Computed values

Li2ScNpSe4 (P2/m); HSE06; calculated direct gap E_g^dir 1.08 eV
RbHoSeS (R3m); HSE06 (remark: 4f levels left out); calculated direct gap E_g^dir 3.67 eV
C12H8Br2S (Pc); HSE06; calculated direct gap E_g^dir 3.10 eV; calculated band-gap energy (incl. SOC) 3.07 eV
PbBe2(BO3)2 (P-1); HSE06; calculated direct gap E_g^dir 5.25 eV; calculated band-gap energy (incl. SOC) 4.51 eV; calculated smallest direct gap including spin–orbit coupling (SOC) 4.86 eV